Simulation summary

rearranged form of fluorinated monoclinic HfO2(-111), with F, then modified (O replaced by 2 F: 1.5 per nm²), recoil ejection of HfF5 from the surface, kick along the outward normal to the group HfF5 as a whole with ligands that it shared with its neighbours, which has 2 Hf-O, 1 Hf-F and 5 F-Hf bonds to the surface and whose Hf lies 3.77 Å below the highest atom, 1.31 nm² cell at 0 K
functional: r²SCAN
mean Bader charge of the F bonded to it (before the kick): -0.79 e
mean Bader charge of the Hf bonded to it (before the kick): 2.71 e
mean Bader charge of the O bonded to it (before the kick): -1.29 e

α-quartz SiO₂, C(O)–V(O) pair, net magnetization 2 μB (q = 0), 1 μB (q = -1)
functional: HISS
remark: the spin is unsure; such values missed their lab check
emission width at 0 K (electron capture at charge 0): 0.71 eV
emission width at 0 K (hole capture at charge -1): 0.72 eV